Computed values

Formula, Space group, Case, Method, Remark, Result
trigonal PdNi2Cu2In, "P3m1, trigonal", -, SevenNet-l3i5 (machine-learned potential), -, E_f -0.05 eV per atom
trigonal SnRe2S5Te, "P3m1, trigonal", -, SevenNet-0 (machine-learned potential), doubtful: it includes the strain energy of another functional's geometry, E_f -0.13 eV per atom
rhombohedral LaInH6, "R-3m, rhombohedral", -, DFT-PBEsol, -, E_f -0.04 eV per atom
hexagonal BP, "P63/mmc, hexagonal", (0001) in-plane biaxial strain of -0.75%, r²SCAN+rVV10, -, lattice strain Δd/d_0 of the (0001) planes -0.048 %